First-principles data

compound	space group	method	result
Rb₂PtZn	P3̄m1	r2SCAN+rVV10	ρ_calc 5.23 g cm⁻³; energy relative to competing phases 215 meV/atom; cohesive energy (E_coh) 2.47 eV per atom; density of states at the Fermi energy 0.32 per eV per atom
LuCuZnS₃	R3m	HSE	calculated energy gap 2.1 eV
PrOsC₂	Amm2	r²SCAN	ρ_calc 9.78 g cm⁻³; energy relative to competing phases 151 meV/atom; density of states at the Fermi energy 0.40 per eV per atom
SrCdSnO₄	P2/m	HSE	calculated smallest direct gap 3.49 eV; ρ_calc 6.62 g cm⁻³; energy relative to competing phases 50 meV/atom